Computed values

We ran r2SCAN on osarsite (OsAsS) and found that its heat of formation is -0.35 eV/atom.
We ran r²SCAN+rVV10 on Al3PrC3 [P6_3/mmc, No. 194] and found that its heat of formation is -0.28 eV/atom.
We ran r2SCAN on VTi3O8 [C222, No. 21] and found that its heat of formation is -3.12 eV/atom.
When Tc2MnSrO6 [Pc, No. 7] is calculated with r²SCAN+U, the mass per unit volume is 6.15 g/cm^3.